Computed values

Within SG4, C₈H₄N₂S₂ [No. 14] (under 2 GPa) is found to have an orientationally averaged effective hole mass (harmonic average) of 2.128 mₑ.
Within PBEsol+D3, AsOF [No. 9] (+3% isotropic strain within the (100) plane) is found to have an orientationally averaged effective hole mass (harmonic average) of 1.652 mₑ.
Within PBEsol, PNO [Cc] is found to have an orientationally averaged effective hole mass (harmonic average) of 1.342 mₑ, an isotropic shear modulus μ (Hill approximation) of 51.82 GPa, a Hill-averaged Young's modulus of 115.5 GPa, a ν_H of 0.115 and a longitudinal wave speed c_L in a polycrystal of 6.699 km s⁻¹.
Within PBEsol, BSb [No. 136] (+3.6% shear, axes [110] and [001]) is found to have an orientationally averaged effective hole mass (harmonic average) of 0.291 mₑ, a strain-induced change in total energy of 5.453 meV atom⁻¹ and a shear stress τ of 2.615 GPa.
NaBrF₂ [No. 166] was studied in PBEsol, where its orientationally averaged effective hole mass (harmonic average) equals 1.286 mₑ.
SrPtCl₆ [No. 166] was studied in TASK, where its orientationally averaged effective hole mass (harmonic average) equals 3.124 mₑ.
Within MS0, CdSnCl₆ [No. 148] (remark: doubtful) is found to have an orientationally averaged effective hole mass (harmonic average) of 2.066 mₑ.
Within r²SCAN, Ga₂TeSe₂ [No. 1] (+1.2% isotropic strain within the (001) plane) is found to have an orientationally averaged effective hole mass (harmonic average) of 0.379 mₑ, a strain-induced change in total energy of 1.546 meV atom⁻¹ and an avg. in-plane stress (+ = tension) of 0.829 GPa.
Within r2SCAN+D3(BJ), C₅H₁₃Cl₃N₂Zn [No. 4] (remark: doubtful) is found to have an orientationally averaged effective hole mass (harmonic average) of 3.637 mₑ.
CH3Cl3Sn [Pnma] (+2.4% shear strain between [001] and [010]) was studied in rVV10 (remark: doubtful), where its orientationally averaged effective hole mass (harmonic average) equals 1.356 mₑ.
Within r2SCAN+rVV10, C₅H₄N₂O₃S₂ [No. 2] (under 2 GPa) is found to have an orientationally averaged effective hole mass (harmonic average) of 1.557 mₑ.
HgB2C8N8 [P-3m1] (at 1 GPa) was studied in HLE16 (remark: doubtful), where its orientationally averaged effective hole mass (harmonic average) equals 3.317 mₑ.